trigonal HfNb3V8 (P3m1) was studied in r²SCAN, where its states at Fermi level with spin-orbit coupling equals 1.24 per eV per atom and its cohesive energy with spin-orbit coupling equals 5.22 eV/atom.

Within r²SCAN, Zr4Rh5Ir (C2/m) is found to have a states at Fermi level with spin-orbit coupling of 0.40 per eV per atom and a cohesive energy with spin-orbit coupling of 6.37 eV/atom.

Within r²SCAN, LaPdPtAl (P-6m2) is found to have a states at Fermi level with spin-orbit coupling of 0.48 per eV per atom.

monoclinic LaAg2SnSe4 (P2/m) was studied in r2SCAN+rVV10, where its states at Fermi level with spin-orbit coupling equals 0.19 per eV per atom.